We ran PBEsol+DMFT on a mercury-for-gallium substitution (site 2 of 2) in triclinic Ga2MnS2Se2 [P1] (1 out of 10) and found that its largest lasting moment of a d shell in the paramagnet is 4.775 μB and its largest instantaneous moment of a d shell is 4.799 μB.
When the tetragonal Mn2Pd3(101) surface [I4/mmm] (slab thickness = 9.0 Å) is calculated with PBEsol+DMFT (remark: not the ground state), the largest lasting moment of a d shell in the paramagnet is 4.220 μB and the largest instantaneous moment of a d shell is 4.274 μB.
When tetragonal Hg2MgMnTe4 [P-4m2] is calculated with PBEsol+DMFT, the largest lasting moment of a d shell in the paramagnet is 4.818 μB and the largest instantaneous moment of a d shell is 4.838 μB.
We ran PBEsol+DMFT on a molybdenum-for-aluminum substitution in 3R-silver aluminum oxide (1 out of 7) and found that its largest lasting moment of a d shell in the paramagnet is 2.741 μB and its largest instantaneous moment of a d shell is 2.917 μB.
We ran PBEsol+DMFT on the monoclinic C3O2Ti6(110) surface [C2/m] (slab thickness = 4.3 Å) and found that its largest lasting moment of a d shell in the paramagnet is 0.148 μB, its largest instantaneous moment of a d shell is 1.544 μB and its mass enhancement of the quasiparticles is 1.156.
When the (11-20) surface of RhAl3 [P63/mmc] (4.3 Å film) is calculated with PBEsol+DMFT, the largest lasting moment of a d shell in the paramagnet is 0.021 μB, the largest instantaneous moment of a d shell is 1.099 μB and the mass enhancement of the quasiparticles is 1.031.
When a gallium-for-manganese substitution in tetragonal perovskite potassium manganese trifluoride [I4/mcm] (1 out of 8) is calculated with PBEsol+DMFT, the largest lasting moment of a d shell in the paramagnet is 4.911 μB and the largest instantaneous moment of a d shell is 4.920 μB.
When a neutral tantalum-on-manganese antisite defect in cubic MnTa3 [Pm-3n] (simulation box of 32 atoms) is calculated with PBEsol+DMFT, the largest lasting moment of a d shell in the paramagnet is 0.880 μB and the largest instantaneous moment of a d shell is 2.249 μB.
We ran PBEsol+DMFT on a cadmium-for-copper substitution in stannite-type copper cobalt germanium sulfide (1 out of 8) (remark: not the ground state) and found that its largest lasting moment of a d shell in the paramagnet is 2.785 μB and its largest instantaneous moment of a d shell is 2.841 μB.
We ran PBEsol+DMFT on an antimony-for-germanium substitution (8-fold site) in trigonal Co7Ge3Si [P3m1] (Sb doping level: 16.7%) and found that its largest lasting moment of a d shell in the paramagnet is 0.511 μB and its largest instantaneous moment of a d shell is 1.497 μB.
We ran PBEsol+DMFT on tetragonal HfNiP2 [P4/nmm] and found that its largest lasting moment of a d shell in the paramagnet is 0.046 μB and its largest instantaneous moment of a d shell is 0.953 μB.
When the trigonal CrFe3Sb4(10-10) surface [P-3m1] (slab thickness = 6.8 Å) is calculated with PBEsol+DMFT, the largest lasting moment of a d shell in the paramagnet is 3.580 μB and the largest instantaneous moment of a d shell is 3.791 μB.
We ran PBEsol+DMFT on rhombohedral IMo3S3 [R-3] and found that its largest lasting moment of a d shell in the paramagnet is 0.154 μB and its largest instantaneous moment of a d shell is 1.725 μB.
We ran PBEsol+DMFT on Co substituting for Ni in NiAl2O4 [I41/amd] (1 in 4) and found that its largest lasting moment of a d shell in the paramagnet is 2.851 μB and its largest instantaneous moment of a d shell is 2.876 μB.
When the cubic FeGa6Y2(111) surface [Fm-3m] (slab thickness = 9.9 Å) is calculated with PBEsol+DMFT, the largest lasting moment of a d shell in the paramagnet is 1.324 μB, the largest instantaneous moment of a d shell is 2.058 μB and the mass enhancement of the quasiparticles is 2.038.
We ran PBEsol+DMFT on Mn substituting for Hf in cubic Hf3N4 [I-43d] (4.17% Mn) and found that its largest lasting moment of a d shell in the paramagnet is 3.285 μB and its largest instantaneous moment of a d shell is 3.505 μB.
We ran PBEsol+DMFT on VIr3 [Pm-3m] and found that its largest lasting moment of a d shell in the paramagnet is 0.134 μB and its largest instantaneous moment of a d shell is 1.816 μB.
We ran PBEsol+DMFT on an atomically thin sheet of monoclinic Hf2S4Te2V [C2/m] (thickness of 2 layers) and found that its largest lasting moment of a d shell in the paramagnet is 1.835 μB, its largest instantaneous moment of a d shell is 2.322 μB and its mass enhancement of the quasiparticles is 3.089.
We ran PBEsol+DMFT on monoclinic Al3MoO12W2 [C2/m] and found that its largest lasting moment of a d shell in the paramagnet is 0.682 μB and its largest instantaneous moment of a d shell is 1.611 μB.
We ran PBEsol+DMFT on a slab cut parallel to the (10-10) plane of iron diboride (ca. 10 Å thick, outermost iron exchanged for manganese) and found that its largest lasting moment of a d shell in the paramagnet is 1.077 μB, its largest instantaneous moment of a d shell is 2.146 μB and its mass enhancement of the quasiparticles is 1.842.
When cubic Co4MgY [F-43m] is calculated with PBEsol+DMFT, the largest lasting moment of a d shell in the paramagnet is 0.586 μB, the largest instantaneous moment of a d shell is 1.527 μB and the mass enhancement of the quasiparticles is 2.045.
When the (110) surface of Hf3TaFe4 [P4/mmm] (4.3 Å film) is calculated with PBEsol+DMFT, the largest lasting moment of a d shell in the paramagnet is 0.791 μB, the largest instantaneous moment of a d shell is 1.894 μB and the mass enhancement of the quasiparticles is 1.628.
We ran PBEsol+DMFT on cubic MnSe4Y2 [Fd-3m] and found that its largest lasting moment of a d shell in the paramagnet is 4.781 μB and its largest instantaneous moment of a d shell is 4.804 μB.
When tetragonal AuLa2MnN [P4/mmm] is calculated with PBEsol+DMFT, the largest lasting moment of a d shell in the paramagnet is 3.571 μB and the largest instantaneous moment of a d shell is 3.736 μB.